[DFT (PBEsol)] Ni9Si2Sb [P4/mmm], Co replacing Ni (site 2 of 4), 5.56% Co: density of states N(E) averaged over approximately E_F ± 0.4 eV = 0.659 states/eV per atom
[r2SCAN+SOC] Au2Ag3 [C2/m], neutral B at an interstitial site, 30-atom cell: density of states N(E) averaged over approximately E_F ± 0.4 eV = 0.276 states/eV per atom
[HSE06 hybrid DFT] InBi [P4/nmm]: density of states N(E) averaged over approximately E_F ± 0.4 eV = 0.271 states/eV per atom
[vdW-DF3-opt2] YScInAl [P4mm]: density of states N(E) averaged over approximately E_F ± 0.4 eV = 0.642 states/eV per atom
[BEEF-vdW] RhCo3 [P63/mmc], neutral Rh-on-Co antisite, 24-atom cell: density of states N(E) averaged over approximately E_F ± 0.4 eV = 1.136 states/eV per atom, near-E_F spin polarization = -27.15 %, total spin moment m_s of the cell = 34.45 μB, largest local magnetic moment (spin contribution) = 1.773 μB
[v2-sregTM] Ca5Si2Bi [Fmmm]: density of states N(E) averaged over approximately E_F ± 0.4 eV = 0.323 states/eV per atom
[HISS] VZn5Pt3 [Imm2] (remark: doubtful: the cell isn't fully relaxed): density of states N(E) averaged over approximately E_F ± 0.4 eV = 0.263 states/eV per atom, near-E_F spin polarization = 2.40 %, largest local magnetic moment (spin contribution) = 2.528 μB, mixing energy relative to VZn8 and VPt8 in the I4/mmm structure = -482.9 meV per atom
[vdW-DF-cx] LaZr2CrN4 [P2_1/m]: density of states N(E) averaged over approximately E_F ± 0.4 eV = 0.472 states/eV per atom
[r2SCAN meta-GGA] GeSiCSn [Cm], In replacing Ge (site 1 of 3), 1 in 6: density of states N(E) averaged over approximately E_F ± 0.4 eV = 0.101 states/eV per atom
[rVV10] Mo2Re2S5Te3 [Pm], neutral Te vacancy defect (site 1 of 3), 48-atom cell (remark: doubtful: the cells may differ in a second way, such as a distortion that only some of them made, so their differences needn't come from the stated change): density of states N(E) averaged over approximately E_F ± 0.4 eV = 0.437 states/eV per atom
[DFT (PBEsol)] Cu2ZnAl2 [P2/c]: density of states N(E) averaged over approximately E_F ± 0.4 eV = 0.233 states/eV per atom
[HSE06 hybrid DFT] FePd7 [Fm-3m], neutral Pd-on-Fe antisite, 32-atom cell: density of states N(E) averaged over approximately E_F ± 0.4 eV = 0.541 states/eV per atom, near-E_F spin polarization = -71.04 %, total spin moment m_s of the cell = 22.4 μB, largest local magnetic moment (spin contribution) = 3.862 μB
[r2SCAN+rVV10] Sr2MgCu3As4 [P-4m2], Al replacing As (site 2 of 3), 1 in 16: density of states N(E) averaged over approximately E_F ± 0.4 eV = 0.177 states/eV per atom
[r2SCAN-L] RbCoF3 [P4/mmm] (remark: doubtful: the run may have ended in a false, metastable or unconverged electronic or spin state): density of states N(E) averaged over approximately E_F ± 0.4 eV = 0.718 states/eV per atom
[AM05] pyrite-type RuO2, Au replacing Ru, 1 in 16: density of states N(E) averaged over approximately E_F ± 0.4 eV = 0.521 states/eV per atom
[DFT (PBEsol)] Ti2IrNiCu2Al2 [P-4m2], Cd replacing Cu (site 1 of 2), 1 in 8: density of states N(E) averaged over approximately E_F ± 0.4 eV = 0.550 states/eV per atom
[HSE06 hybrid DFT] Zr4Te3Se [Pm]: density of states N(E) averaged over approximately E_F ± 0.4 eV = 0.335 states/eV per atom, Hill shear modulus = 53.67 GPa, Young's modulus (Voigt–Reuss–Hill average) = 136.3 GPa, highest phonon frequency at q = 0 for the cell used in the calculation = 228.9 cm-1, Poisson's ratio (Voigt–Reuss–Hill average) = 0.270, speed of sound (longitudinal, polycrystalline) = 4.806 km s⁻¹
[DFT (PBEsol)] Nb3S [Pm-3n]: density of states N(E) averaged over approximately E_F ± 0.4 eV = 0.553 states/eV per atom
[HSE12s] Ca2Pt6Pd2P [Cm]: density of states N(E) averaged over approximately E_F ± 0.4 eV = 0.362 states/eV per atom
[HSE06 hybrid DFT] Sr2RhZn [R3m], neutral Zn vacancy, 28-atom cell: density of states N(E) averaged over approximately E_F ± 0.4 eV = 0.495 states/eV per atom
[HSE06 hybrid DFT] Ti17MoSi6C6 [Amm2]: density of states N(E) averaged over approximately E_F ± 0.4 eV = 0.422 states/eV per atom
[r2SCAN meta-GGA] Ti3Si [Pm-3n], Hf replacing Ti, 1 in 24: density of states N(E) averaged over approximately E_F ± 0.4 eV = 1.319 states/eV per atom
[r2SCAN meta-GGA] Ti2SiGe3 [C222], neutral antisite Ge on the Si sublattice, 36-atom cell: density of states N(E) averaged over approximately E_F ± 0.4 eV = 0.363 states/eV per atom
[DFT (PBEsol)] Ti6CN [P-31c], neutral antisite N on the C sublattice, 48-atom cell (remark: doubtful: the average over energy may be far from the value at the Fermi level itself, and can even change the other way): density of states N(E) averaged over approximately E_F ± 0.4 eV = 0.924 states/eV per atom